DFT results

compound & symmetry & system & functional & result \\
\hline
MgMoN2 & P63/mmc & - & DFT-r2SCAN & r2SCAN Boltzmann-transport lattice thermal conductivity κl along the best-conducting direction at 300 K 67.24 W/mK \\
trigonal WTeSe & P-3m1, #164 & - & r²SCAN+rVV10 & average volume per atom 23.1 Å³/atom \\
trigonal Cu₂AlO₂ & P-3m1, #164 & - & DFT-r2SCAN & D_calc 5.97 g cm⁻³; E_hull (compound itself excluded from the hull) 110 meV per atom; E_coh per atom 5.13 eV atom⁻¹; electronic density of states at the Fermi level N(EF) 0.29 per eV per atom \\
hexagonal W₄Re₃CN₂ & P-6m2, #187 & - & r²SCAN, with independent particles & optical constant k of the film at 365 nm 2.41; 365 nm refractive index (RI) of the film 3.97 \\
trigonal YWMoO₆ & P312, #149 & - & DFT-r2SCAN & G-modulus 51 GPa; Young's modulus 138 GPa \\
cubic Lu₂W₃O₁₂ & Ia-3d, #230 & - & r²SCANh & calculated electronic band gap 5.95 eV \\
cubic TaZn₃ & Pm-3m, #221 & spin-orbit: if heavy & the Boltzmann equation for a metal (on r²SCAN's electron-phonon coupling, with PBEsol's spin-orbit correction) & intrinsic (phonon-limited) resistivity ρ at 300 K 11.95 μΩ·cm; minimum over directions of the phonon-limited resistivity ρ at 300 K (r2SCAN, with SOC correction if any) 11.95 μΩ·cm; resistivity along the most resistive direction divided by that along the least resistive (r²SCAN, any spin-orbit correction included) 1.00; electronic mean free path ℓ at T = 300 K from r²SCAN, with any spin–orbit coupling correction included 14.0 nm; electron transport relaxation time τtr at 300 K (Drude model, r2SCAN, incl. any SOC correction) 18.2 fs; ρ(300 K) for 8 nm × 8 nm wire (r2SCAN, SOC-corrected where applicable) 33.5 μΩ·cm \\
RbNbO3 & P4mm & - & DFT-r2SCAN & high-frequency relative permittivity 3.89; frequency of the lowest Γ-point optical mode 114 cm^-1; highest optical phonon frequency for q → 0 including the nonanalytic term 914 cm^-1; average frequency of the IR-active modes 176 cm^-1 \\